DFT results

formula  symmetry  method  calculated E_gap [eV]
Ga2SeS  #62  r2SCAN+D4  1.7
silver gallium sulfide (AgGa5S8)  #216  DD-r2SCANH with spin-orbit coupling  1.2
K5La4Si4O16F  #82  HSE06 hybrid DFT  6.9
lutetium scandium indium oxide (LuSc15In32O72)  #143  HSE06 hybrid DFT  4.0